DFT results

(101) surface of α-cristobalite SiO₂ with a single-silanol density of 4.9 nm⁻², etch step (*NH)Si(CH3)3 + HF(g) → *NH2 + SiF(CH3)3(g) (HF breaking the last Si-N back bond), lateral cell size: 1.63 nm² by rev-vdW-DF2//r²SCAN+rVV10 (remark: r2SCAN+rVV10 missed its lab check on barriers; a higher saddle may lie on the way; the saddle covers only a later part of the step; the saddle covers only part of the step) → reverse barrier (from the adsorbed products) 0.92 eV